When copper chromium diselenide (CuCrSe2) in #160 is calculated with r²SCAN, the theoretical smallest direct gap is 0.93 eV. We ran GGA-PBE on PbPrCa2N in #123 and found that its crystal density is 5.95 g/cc, its ΔE vs. competing phases is -50 meV atom⁻¹ and its density of states at the Fermi level is 0.05 per eV per atom.